Simulation summary

compound & space group & case & theory & remark & mean nearest-neighbour (NN) spacing [Å] & slab thickness between the outermost nuclei [Å] & separation of the closest pair of atoms [Å] \\
\hline
Be$_2$YN$_2$Br(11$\bar{2}$0) surface & P$\bar{6}$m2, #187 & 6.3 Å thick film & GGA-PBE & doubtful: the cells may differ in a second way, such as a distortion that only some of them made, so their differences needn't come from the stated change & 1.824 & 7.275 & 1.595 \\